According to r²SCAN with semicore states, an O atom (bonded to 1 In and 3 Ga at 1.88 to 2.46 Å) in amorphous InGaZnO₄ generated with a cooling rate of 270 K/ps (defect-free, quenched sample 4) (remark: such values missed their lab check; a learned potential made the glass) has a ¹⁷O quadrupole coupling C_Q (eQV_zz/h) of 3.67 MHz.
According to HSE06 on r²SCAN geometries, an O atom (bonded to 2 In and 1 Ga; 3.56 Å from the defect) at an O vacancy (charge +2; the missing O was bonded to 2 In, 1 Ga and 1 Zn; nearest metals Ga at 2.1 Å, Zn at 2.4 Å, In at 2.4 Å, In at 2.6 Å and Ga at 3.2 Å) in amorphous mixed oxide of indium, gallium and zinc in the atomic proportions 2:1:2 (remark: such values missed their lab check; a learned potential made the glass) has a ¹⁷O quadrupole coupling C_Q (eQV_zz/h) of 6.47 MHz.
At the HSE06 on r²SCAN geometries level, an O atom (bonded to 2 Ga and 1 Zn; 3.71 Å from the defect) at interstitial H (charge +1; as a hydroxyl; nearest metals Ga at 2.3 Å, Zn at 2.4 Å, Ga at 2.5 Å, Zn at 2.7 Å and Ga at 2.9 Å) in amorphous mixed oxide of indium, gallium and zinc in the atomic proportions 1:2:1 (remark: such values missed their lab check; a learned potential made the glass) shows a ¹⁷O quadrupole coupling C_Q (eQV_zz/h) of 5.46 MHz.
At the r²SCAN level, an O atom (bonded to 2 Ga and 1 Zn; 3.24 Å from the defect) at an O vacancy (charge +2; the missing O was bonded to 2 In and 1 Ga; nearest metals Ga at 2.4 Å, In at 2.6 Å, Ga at 3.2 Å, In at 3.3 Å and Zn at 3.4 Å) in amorphous In-Ga-Zn oxide (In:Ga:Zn = 3:1:2) (remark: such values missed their lab check; a learned potential made the glass) shows a ¹⁷O quadrupole coupling C_Q (eQV_zz/h) of 5.76 MHz and an asymmetry parameter η of the electric field gradient tensor of 0.13.
According to LAK on r²SCAN geometries, an O atom (bonded to 3 In; 3.72 Å from the defect) at interstitial H (charge -1; as a hydroxyl; nearest metals Zn at 2.2 Å, In at 2.4 Å, In at 2.6 Å, Ga at 2.7 Å and Zn at 3.2 Å) in amorphous In-Ga-Zn oxide (In:Ga:Zn = 4:1:1) (remark: such values missed their lab check; a learned potential made the glass; the structure isn't a minimum in HSE06; metals trap two of the electrons, and in HSE06 such forms are almost never as stable as charge +1; includes a lasting rearrangement of the glass) has a ¹⁷O quadrupole coupling C_Q (eQV_zz/h) of 4.81 MHz.
According to LAK on r²SCAN geometries, an O atom (bonded to 3 In; to 3 In and 1 Ga without the defect; 3.00 Å from the defect) at an O vacancy (charge +2; the missing O was bonded to 2 In and 1 Ga; nearest metals Ga at 2.5 Å, In at 2.5 Å, In at 2.6 Å, Ga at 2.7 Å and In at 3.4 Å) in amorphous In-Ga oxide (In:Ga = 1:1) (remark: such values missed their lab check; a learned potential made the glass) has a ¹⁷O quadrupole coupling C_Q (eQV_zz/h) of -2.73 MHz.
According to HSE06 on r²SCAN geometries, an O atom (bonded to 4 In; 3.01 Å from the defect) at interstitial H (charge -1; as H on metal; nearest metals In at 1.8 Å, In at 2.0 Å, In at 3.1 Å, In at 3.4 Å and In at 3.4 Å) in amorphous form of In₂O₃ (remark: such values missed their lab check; a learned potential made the glass; usually not the lowest form at this charge; includes a lasting rearrangement of the glass) has a ¹⁷O quadrupole coupling C_Q (eQV_zz/h) of -2.18 MHz.
According to LAK on r²SCAN geometries, an O atom (bonded to 1 In and 2 Zn; 3.20 Å from the defect) at interstitial H (charge -1; as a hydroxyl; nearest metals Zn at 2.3 Å, In at 2.5 Å, In at 2.8 Å, Zn at 2.8 Å and Ga at 3.1 Å) in amorphous In-Ga-Zn oxide (In:Ga:Zn = 1:1:2) (remark: such values missed their lab check; a learned potential made the glass; it may ionize in a larger cell; metals trap two of the electrons, and in HSE06 such forms are almost never as stable as charge +1; includes a lasting rearrangement of the glass) has a ¹⁷O quadrupole coupling C_Q (eQV_zz/h) of 2.59 MHz.